Simulation summary

| formula | symmetry | system | method | remark | result | lab value |
|---|---|---|---|---|---|---|
| InAlB₂N₄ | Pm | +2% (010) biaxial strain | r2SCAN | - | cell parameter a 5.085 Å; lattice parameter b 2.740 Å; lattice parameter c 6.241 Å; ρ 4.289 g/cm³; nearest-neighbor distance averaged over all atoms 1.630 Å; minimum distance from B to its nearest neighbors 1.475 Å | - |
| ordered Mg₀.₇₅Cd₀.₂₅O | Cm | under 2 GPa pressure | PBEsol | - | cell parameter a 10.68 Å; lattice parameter b 3.558 Å; lattice parameter c 10.72 Å; ρ 4.292 g/cm³; nearest-neighbor distance averaged over all atoms 2.047 Å; minimum distance from Cd to its nearest neighbors 2.135 Å | - |
| TaNbN2 | Pmmn | - | PBE | - | cell parameter a 3.097 Å; lattice parameter b 4.365 Å; lattice parameter c 6.395 Å; ρ 11.60 g/cm³; nearest-neighbor distance averaged over all atoms 2.197 Å; minimum distance from Nb to its nearest neighbors 2.198 Å | - |
| Pb3Ti2SnO9 | Pm | -1% biaxial strain in the (001) plane | PBEsol | - | cell parameter a 5.658 Å; lattice parameter b 3.920 Å; lattice parameter c 8.971 Å; ρ 8.513 g/cm³; nearest-neighbor distance averaged over all atoms 2.029 Å; minimum distance from Ti to its nearest neighbors 1.784 Å | - |
| hcp La | P6₃/mmc | -1.6% (0001) biaxial strain | PBEsol | - | cell parameter a 3.608 Å; lattice parameter c 5.993 Å; ρ 6.829 g/cm³; nearest-neighbor distance averaged over all atoms 3.608 Å; minimum distance from La to its nearest neighbors 3.608 Å; maximum first-shell bond length around lanthanum 3.649 Å | unstrained La (α, hexagonal, P63/mmc): density = 6.19 g/cm³ (293 K) |
| FeNiB₂ | Imma | - | PBEsol | - | cell parameter a 2.906 Å; lattice parameter b 2.942 Å; lattice parameter c 14.51 Å; ρ 7.289 g/cm³; nearest-neighbor distance averaged over all atoms 1.934 Å; minimum distance from B to its nearest neighbors 1.784 Å | - |
| WMoTe4 | P-6m2 | - | rev-vdW-DF2 | - | cell parameter a 3.549 Å; lattice parameter c 14.11 Å; ρ 8.524 g/cm³; nearest-neighbor distance averaged over all atoms 2.741 Å; minimum distance from W to its nearest neighbors 2.744 Å; maximum first-shell bond length around tungsten 2.744 Å | - |
| Sr₂GeMnO₆ | P-3m1 | under 6 GPa pressure | PBEsol | not the ground state | cell parameter a 5.325 Å; lattice parameter c 4.757 Å; ρ 5.669 g/cm³; nearest-neighbor distance averaged over all atoms 2.042 Å; minimum distance from Mn to its nearest neighbors 1.885 Å; maximum first-shell bond length around manganese 1.885 Å | - |
| ordered Cd₀.₈Hg₀.₂Se | P3m1 | +1.2% (0001) biaxial strain | r2SCAN | - | cell parameter a 4.404 Å; lattice parameter c 35.10 Å; ρ 5.889 g/cm³; nearest-neighbor distance averaged over all atoms 2.673 Å; minimum distance from Se to its nearest neighbors 2.669 Å; maximum first-shell bond length around selenium 2.695 Å | - |
| In4Ga2P3Sb2As | Cm | - | PBEsol | - | cell parameter a 13.91 Å; lattice parameter b 4.219 Å; lattice parameter c 12.02 Å; ρ 5.241 g/cm³; nearest-neighbor distance averaged over all atoms 2.515 Å; conventional unit cell angle β 114.9 degrees | - |
| RuRhCo2Al4 | Pmm2 | +1.5% uniaxial strain along [001] | PBEsol | - | cell parameter a 2.915 Å; lattice parameter b 4.085 Å; lattice parameter c 16.61 Å; ρ 7.218 g/cm³; nearest-neighbor distance averaged over all atoms 2.484 Å; minimum distance from Co to its nearest neighbors 2.438 Å | - |
| Sb₂TiAlO₆ | Pmm2 | - | rev-vdW-DF2 | - | cell parameter a 3.703 Å; lattice parameter b 7.396 Å; lattice parameter c 4.518 Å; ρ 5.561 g/cm³; nearest-neighbor distance averaged over all atoms 1.918 Å | - |
| Sn₄ZnTe₅ | I4/mmm | - | PBEsol | - | cell parameter a 4.388 Å; lattice parameter c 30.61 Å; ρ 6.638 g/cm³; nearest-neighbor distance averaged over all atoms 2.993 Å | - |
| TaCrN2 | P3m1 | no spin | PBEsol | - | cell parameter a 3.193 Å; lattice parameter c 5.076 Å; ρ 9.669 g/cm³; nearest-neighbor distance averaged over all atoms 1.946 Å | - |
| Cd₃CTe | Pmmm | - | PBE | - | cell parameter a 3.844 Å; lattice parameter c 7.080 Å; ρ 6.675 g/cm³; nearest-neighbor distance averaged over all atoms 2.451 Å; minimum distance from C to its nearest neighbors 2.179 Å; maximum first-shell bond length around carbon 2.179 Å | - |
| WCu | P4/mmm | -2% (001) biaxial strain | PBEsol | - | cell parameter a 2.566 Å; lattice parameter c 4.078 Å; ρ 15.30 g/cm³; nearest-neighbor distance averaged over all atoms 2.566 Å; minimum distance from Cu to its nearest neighbors 2.566 Å; maximum first-shell bond length around copper 2.729 Å | - |
| Sc3InN4 | Pm-3m | - | PBE | - | cell parameter a 4.572 Å; ρ 5.313 g/cm³; nearest-neighbor distance averaged over all atoms 2.286 Å; minimum distance from Sc to its nearest neighbors 2.286 Å; maximum first-shell bond length around scandium 2.286 Å | - |
| BaCaRe₂H₁₈ | P-3m1 | under uniaxial strain of +3.6% in the [0001] direction | PBE | - | cell parameter a 4.995 Å; lattice parameter c 9.607 Å; ρ 4.543 g/cm³; nearest-neighbor distance averaged over all atoms 1.787 Å; minimum distance from H to its nearest neighbors 1.672 Å; maximum first-shell bond length around hydrogen 2.110 Å | - |
| Mn2FeNi | P2/m | -1.6% biaxial strain in the (001) plane | PBE | doubtful | cell parameter a 4.298 Å; lattice parameter b 2.485 Å; lattice parameter c 4.387 Å; ρ 8.447 g/cm³; nearest-neighbor distance averaged over all atoms 2.482 Å; minimum distance from Ni to its nearest neighbors 2.482 Å | - |
| ScSbSe2Te | R3m | +1.5% uniaxial strain along [1-100] | PBE+D3(BJ) | - | cell parameter a 4.024 Å; lattice parameter c 28.50 Å; ρ 5.690 g/cm³; nearest-neighbor distance averaged over all atoms 2.790 Å; minimum distance from Te to its nearest neighbors 2.839 Å; maximum first-shell bond length around tellurium 2.847 Å | - |
| Mg₂Cd₂S₃Se | Cmmm | +2% (010) biaxial strain | PBE | - | cell parameter a 7.854 Å; lattice parameter b 10.76 Å; lattice parameter c 3.925 Å; ρ 4.493 g/cm³; nearest-neighbor distance averaged over all atoms 2.681 Å; minimum distance from Cd to its nearest neighbors 2.655 Å | - |
| Li₂PdH₄ | I4/mmm | -3% (001) biaxial strain | PBE | - | cell parameter a 4.695 Å; lattice parameter c 5.700 Å; ρ 3.287 g/cm³; nearest-neighbor distance averaged over all atoms 1.797 Å; minimum distance from Pd to its nearest neighbors 1.641 Å; maximum first-shell bond length around palladium 1.641 Å | - |
| PdNi₃Ge₂Si₂ | Pm | -0.75% (010) biaxial strain | PBE | - | cell parameter a 5.381 Å; lattice parameter b 3.467 Å; lattice parameter c 5.842 Å; ρ 7.373 g/cm³; nearest-neighbor distance averaged over all atoms 2.349 Å; minimum distance from Pd to its nearest neighbors 2.369 Å | - |
| ordered PdGe₀.₅Si₀.₅ | P2₁ | -0.8% (001) biaxial strain | PBEsol | - | cell parameter a 4.913 Å; lattice parameter b 4.668 Å; lattice parameter c 5.237 Å; ρ 8.718 g/cm³; nearest-neighbor distance averaged over all atoms 2.472 Å; minimum distance from Ge to its nearest neighbors 2.607 Å | - |
| InAl₃PAs₃ | Pm | - | PBEsol | - | cell parameter a 6.634 Å; lattice parameter b 4.038 Å; lattice parameter c 6.999 Å; ρ 3.999 g/cm³; nearest-neighbor distance averaged over all atoms 2.444 Å; conventional unit cell angle β 90.08 degrees | - |
| FePt₃Ni₂ | Pmmm | +1.5% (001) biaxial strain | PBE | - | cell parameter a 2.758 Å; lattice parameter b 3.733 Å; lattice parameter c 16.16 Å; ρ 15.13 g/cm³; nearest-neighbor distance averaged over all atoms 2.662 Å; minimum distance from Ni to its nearest neighbors 2.649 Å | - |
| TiMoAl₆ | P4/mmm | under uniaxial strain of +2% in the [001] direction | PBE | - | cell parameter a 3.802 Å; lattice parameter c 8.654 Å; ρ 4.058 g/cm³; nearest-neighbor distance averaged over all atoms 2.688 Å; minimum distance from Al to its nearest neighbors 2.688 Å; maximum first-shell bond length around aluminum 2.889 Å | - |
| TiNbO₄ | I-4m2 | - | PBEsol | - | cell parameter a 3.903 Å; lattice parameter c 9.555 Å; ρ 4.672 g/cm³; nearest-neighbor distance averaged over all atoms 1.988 Å | - |
| ordered Ta₀.₅Nb₀.₅C | C2/m | under uniaxial strain of -1.6% in the [001] direction | r2SCAN | - | cell parameter a 10.53 Å; lattice parameter b 3.174 Å; lattice parameter c 5.397 Å; ρ 11.13 g/cm³; nearest-neighbor distance averaged over all atoms 2.220 Å; minimum distance from Ta to its nearest neighbors 2.214 Å | - |
| CrTi₃ZrN₅ | I4mm | -0.8% (001) biaxial strain | PBEsol | - | cell parameter a 3.008 Å; lattice parameter c 21.31 Å; ρ 6.146 g/cm³; nearest-neighbor distance averaged over all atoms 2.057 Å; minimum distance from Ti to its nearest neighbors 2.002 Å; maximum first-shell bond length around titanium 2.272 Å | - |
| CaSrHf₂O₆ | P4/mmm | under 12 GPa pressure | LDA | - | cell parameter a 3.978 Å; lattice parameter c 7.955 Å; ρ 7.659 g/cm³; nearest-neighbor distance averaged over all atoms 2.149 Å | - |
| MnFe₃Ni₃Co | Pmm2 | - | PBEsol | - | cell parameter a 4.008 Å; lattice parameter b 8.027 Å; lattice parameter c 5.453 Å; ρ 8.660 g/cm³; nearest-neighbor distance averaged over all atoms 2.396 Å; minimum distance from Co to its nearest neighbors 2.401 Å | - |